Calculated properties

| Crystal | System | Method | Remark | Result |
|---|---|---|---|---|
| the reaction Rh(CH2CHCHCH2)(Cp)* → Rh(CH2CHCHCH)(Cp)* + H* on Rh(111) | - | optB88-vdW//rev-vdW-DF2 | the same calculation in rev-vdW-DF2 missed its lab check; DFT didn't follow the whole path | energy barrier for the surface reaction from the adsorbed initial state 0.76 eV; apparent activation energy relative to the gas-phase reactant -2.04 eV |
| reaction Ru(PhEt)(chd)* → Ru(cyclo[CH2CHCHCHCHCH])(PhEt)* + H* on Ru(0001) precovered with 0.6 PhEt per nm² | 1.59 nm² cell, PhEt: ethylbenzene, chd: 1,3-cyclohexadiene | r2SCAN+rVV10//rev-vdW-DF2 | the same calculation in rev-vdW-DF2 missed its lab check on clean surfaces' barriers | energy barrier for the surface reaction from the adsorbed initial state 1.18 eV; transition-state destabilization relative to the clean surface, both energies referenced to the gas (positive = less stable) 0.15 eV |
| the reaction AlCl3F* → AlCl2F* + Cl* on Al-terminated γ-TiAl(110) | - | RPBE//rev-vdW-DF2 | - | energy barrier for the surface reaction from the adsorbed initial state 0.00 eV |
| the reaction TaF4* → TaF3* + F* on Si-terminated TaSi2(10-12) | - | rev-vdW-DF2 | this method missed its lab check; the barrier may be far too high, as the path may not begin at the reactant's lowest pose | energy barrier for the surface reaction from the adsorbed initial state 0.71 eV |
| *AlClF → *AlCl + *F on the Al/Rh-terminated RhAl(110) facet | - | r2SCAN+rVV10//rev-vdW-DF2 | the same calculation in rev-vdW-DF2 missed its lab check | energy barrier for the surface reaction from the adsorbed initial state 0.97 eV |
| reaction Ti(N(CH3)2)(Cp)* → Ti(Cp)* + N(CH3)2* on N/Ti-terminated TiN(100) | - | rev-vdW-DF2 | this method missed its lab check; the saddle has no imaginary mode on a rigid slab | energy barrier for the surface reaction from the adsorbed initial state 1.81 eV |
| reaction Mo(CH2CHCH2)Cp(CO)2* → MoCp(CO)2* + CH2CHCH2* on Mo(111) | - | r2SCAN+rVV10//rev-vdW-DF2 | the same calculation in rev-vdW-DF2 missed its lab check | energy barrier for the surface reaction from the adsorbed initial state 0.46 eV; apparent activation energy relative to the gas-phase reactant -4.06 eV |
| SiHCl₃* → SiHCl₂* + Cl* on Cu(111) | - | optB88-vdW//rev-vdW-DF2 | the same calculation in rev-vdW-DF2 missed its lab check | energy barrier for the surface reaction from the adsorbed initial state 0.76 eV; apparent activation energy relative to the gas-phase reactant 0.27 eV |
| reaction Sc(Me-amd)* → Sc(CH3NC(CH3)NCH2)* + H* on Sc/Si-terminated ScSi(010) (axes c < a < b) | Me-amd: N,N'-dimethylacetamidinate | RPBE//rev-vdW-DF2 | the program warned about an electronic state; the barrier may be too low, as DFT didn't follow the whole path | energy barrier for the surface reaction from the adsorbed initial state 1.10 eV |
| N(CH₃)₂* → CH₃NCH₂* + H* on the Si-terminated CoSi₂(111) surface | - | RPBE//rev-vdW-DF2 | - | energy barrier for the surface reaction from the adsorbed initial state 1.15 eV |
| the reaction CH2CH* → C2H2* + H* on Co(0001) | - | RPBE//rev-vdW-DF2 | - | energy barrier for the surface reaction from the adsorbed initial state 0.25 eV |
| scission of C₂H₂* into CHC* and H* on the (100) face of the δ phase of Ni₂Si terminated by Ni (axes b < a < c) | - | optB88-vdW//rev-vdW-DF2 | the same calculation in rev-vdW-DF2 missed its lab check | energy barrier for the surface reaction from the adsorbed initial state 1.15 eV; apparent activation energy relative to the gas-phase reactant -0.82 eV |
| the reaction NH2* → NH* + H* on Ir(211) | - | r2SCAN+rVV10//rev-vdW-DF2 | the same calculation in rev-vdW-DF2 missed its lab check | energy barrier for the surface reaction from the adsorbed initial state 1.41 eV |
| reaction chain-C6* → 2 CCC* on Si-terminated MnP-type RhSi(011) (axes b < a < c) | chain-C6: a chain of bare carbon atoms | optB88-vdW//rev-vdW-DF2 | the same calculation in rev-vdW-DF2 missed its lab check | energy barrier for the surface reaction from the adsorbed initial state 1.37 eV |
| reaction cyclo[CH(SiI3)CHCHCHCH]* → cyclo[CH(SiI2)CHCHCHCH]* + I* on Si-terminated C49-TiSi2(021) (axes a < c < b) | - | r2SCAN+rVV10//rev-vdW-DF2 | the same calculation in rev-vdW-DF2 missed its lab check | energy barrier for the surface reaction from the adsorbed initial state 0.60 eV; apparent activation energy relative to the gas-phase reactant -0.93 eV |
| reaction cyclo[CH(SiI₃)CHCHCHCH]* → cyclo[CH(SiI₂)CHCHCHCH]* + I* on Si-terminated NbSi₂(101̄2) | - | rev-vdW-DF2 | this method missed its lab check; the surface itself rearranges; the barrier may be too low, as DFT didn't follow the whole path | energy barrier for the surface reaction from the adsorbed initial state 0.56 eV; apparent activation energy relative to the gas-phase reactant -1.03 eV |
| decomposition of adsorbed PH to adsorbed atomic H and P on silicon-terminated IrSi(011) (b < a < c axis convention) | - | rev-vdW-DF2 | this method missed its lab check | energy barrier for the surface reaction from the adsorbed initial state 0.33 eV |
| reaction Ru(Me-amd)* → Ru(CH3NC(CH3)NCH2)* + H* on Al-terminated RuAl(100) | Me-amd: N,N'-dimethylacetamidinate | rev-vdW-DF2 | this method missed its lab check; the barrier may be too low, as DFT didn't follow the whole path | energy barrier for the surface reaction from the adsorbed initial state 0.94 eV |
| reaction Ni(CH3CH(CH3)NCHCHNC(CH3)CH3)(iPr-dad)* → Ni(iPr-dad)* + CH3CH(CH3)NCHCHNC(CH3)CH3* on Al/Ni-terminated NiAl(110) | iPr-dad: 1,4-diisopropyl-1,4-diazabutadiene | rev-vdW-DF2 | this method missed its lab check; the barrier may be far too high, as the path may not begin at the reactant's lowest pose | energy barrier for the surface reaction from the adsorbed initial state 0.93 eV |
| elementary step SiCl₃I* + * → SiCl₃* + I* on tetragonal MoSi₂(112) with Si termination | - | RPBE//rev-vdW-DF2 | the reactant is unbound in this method, so this means little | energy barrier for the surface reaction from the adsorbed initial state 0.62 eV |
| decomposition of adsorbed Al(CH₃CH(CH₂)CH₃)I2 to surface-bound Al(CH₃CH(CH₂)CH₃)I and one I adatom on the Al-terminated (110) surface of Al₃Ta | - | rev-vdW-DF2 | this method missed its lab check | energy barrier for the surface reaction from the adsorbed initial state 0.29 eV; apparent activation energy relative to the gas-phase reactant -2.04 eV |
| the reaction CHCC* → CHC* + C* on Si-terminated PtSi(011) (axes b < a < c) | - | optB88-vdW//rev-vdW-DF2 | the same calculation in rev-vdW-DF2 missed its lab check; the surface itself rearranges | energy barrier for the surface reaction from the adsorbed initial state 2.50 eV |
| the reaction MoF3* → MoF2* + F* on Si-terminated Mo3Si(110) | - | rev-vdW-DF2 | this method missed its lab check; further bonds break past the saddle | energy barrier for the surface reaction from the adsorbed initial state 0.08 eV |
| cyclo[CH₂CH₂CH₂CH₂CH₂]* → cyclo[CH₂CH₂CH₂CH₂CH]* + H* on Ru/Si-terminated CsCl-type RuSi(110) | - | rev-vdW-DF2 | this method missed its lab check | energy barrier for the surface reaction from the adsorbed initial state 1.04 eV; apparent activation energy relative to the gas-phase reactant 0.48 eV |